Computed values

[r2SCAN] SnTh₃C (Cmcm): bare plasma frequency ω_pl = 3.02 eV, √⟨v_F²⟩ = 3.57 ×10⁵ m/s, electrical resistivity times electron MFP = 20.6 ×10⁻¹⁶ Ω m², smallest intraband plasma frequency = 2.11 eV, plasma frequency along the direction where it is highest = 4.01 eV, best-axis ρλ = 12.7 ×10⁻¹⁶ Ω m²
[r2SCAN+rVV10] InKCs₂Cl₅ (Cmc2₁): bare plasma frequency ω_pl = 1.84 eV, √⟨v_F²⟩ = 7.64 ×10⁵ m/s, electrical resistivity times electron MFP = 111 ×10⁻¹⁶ Ω m², smallest intraband plasma frequency = 0.06 eV, plasma frequency along the direction where it is highest = 3.14 eV, best-axis ρλ = 38.1 ×10⁻¹⁶ Ω m²
[r2SCAN] Au₂Ag₉Sb (P4/mmm): bare plasma frequency ω_pl = 6.64 eV, √⟨v_F²⟩ = 10.9 ×10⁵ m/s, electrical resistivity times electron MFP = 12.6 ×10⁻¹⁶ Ω m², smallest intraband plasma frequency = 6.61 eV, plasma frequency along the direction where it is highest = 6.65 eV, best-axis ρλ = 12.4 ×10⁻¹⁶ Ω m²
[r2SCAN] Mo₄W₈V (R3̄m): bare plasma frequency ω_pl = 6.20 eV, √⟨v_F²⟩ = 7.55 ×10⁵ m/s, electrical resistivity times electron MFP = 10.4 ×10⁻¹⁶ Ω m², smallest intraband plasma frequency = 5.79 eV, plasma frequency along the direction where it is highest = 6.39 eV, best-axis ρλ = 10.1 ×10⁻¹⁶ Ω m²
[r2SCAN] Cu₂PtMg₄ (R3̄m): bare plasma frequency ω_pl = 5.91 eV, √⟨v_F²⟩ = 7.98 ×10⁵ m/s, electrical resistivity times electron MFP = 12.1 ×10⁻¹⁶ Ω m², smallest intraband plasma frequency = 5.21 eV, plasma frequency along the direction where it is highest = 6.23 eV, best-axis ρλ = 11.2 ×10⁻¹⁶ Ω m²
[r2SCAN] Al₆Pd₅Sr₃ (Pmmn): bare plasma frequency ω_pl = 3.90 eV, √⟨v_F²⟩ = 4.99 ×10⁵ m/s, electrical resistivity times electron MFP = 17.6 ×10⁻¹⁶ Ω m², smallest intraband plasma frequency = 2.10 eV, plasma frequency along the direction where it is highest = 4.90 eV, best-axis ρλ = 11.5 ×10⁻¹⁶ Ω m²
[r2SCAN] AlAu₈Ti₂ (Immm): bare plasma frequency ω_pl = 3.51 eV, √⟨v_F²⟩ = 4.11 ×10⁵ m/s, electrical resistivity times electron MFP = 17.6 ×10⁻¹⁶ Ω m², smallest intraband plasma frequency = 2.20 eV, plasma frequency along the direction where it is highest = 4.32 eV, best-axis ρλ = 11.8 ×10⁻¹⁶ Ω m²
[r2SCAN] Ag5Au5Zn2 (C2/m): bare plasma frequency ω_pl = 7.12 eV, √⟨v_F²⟩ = 11.3 ×10⁵ m/s, electrical resistivity times electron MFP = 11.5 ×10⁻¹⁶ Ω m², smallest intraband plasma frequency = 6.86 eV, plasma frequency along the direction where it is highest = 7.40 eV, best-axis ρλ = 10.8 ×10⁻¹⁶ Ω m²
[r2SCAN] Ga₅Zn₃Ba₂ (Ibam): bare plasma frequency ω_pl = 4.10 eV, √⟨v_F²⟩ = 6.04 ×10⁵ m/s, electrical resistivity times electron MFP = 19.1 ×10⁻¹⁶ Ω m², smallest intraband plasma frequency = 3.77 eV, plasma frequency along the direction where it is highest = 4.36 eV, best-axis ρλ = 17.2 ×10⁻¹⁶ Ω m²
[r2SCAN] Fe₆CaGe₆ (P6/mmm): bare plasma frequency ω_pl = 1.81 eV, √⟨v_F²⟩ = 2.66 ×10⁵ m/s, electrical resistivity times electron MFP = 41.7 ×10⁻¹⁶ Ω m², smallest intraband plasma frequency = 1.63 eV, plasma frequency along the direction where it is highest = 1.89 eV, best-axis ρλ = 39.6 ×10⁻¹⁶ Ω m²
[r2SCAN] AgPd₈V₂ (C2/m): bare plasma frequency ω_pl = 3.33 eV, √⟨v_F²⟩ = 2.86 ×10⁵ m/s, electrical resistivity times electron MFP = 15.2 ×10⁻¹⁶ Ω m², smallest intraband plasma frequency = 3.13 eV, plasma frequency along the direction where it is highest = 3.71 eV, best-axis ρλ = 13.1 ×10⁻¹⁶ Ω m²
[r2SCAN+U] V₄CeCa₃O₁₂ (Pm): bare plasma frequency ω_pl = 1.45 eV, √⟨v_F²⟩ = 2.30 ×10⁵ m/s, electrical resistivity times electron MFP = 64.0 ×10⁻¹⁶ Ω m², smallest intraband plasma frequency = 0.05 eV, plasma frequency along the direction where it is highest = 1.84 eV, best-axis ρλ = 39.6 ×10⁻¹⁶ Ω m²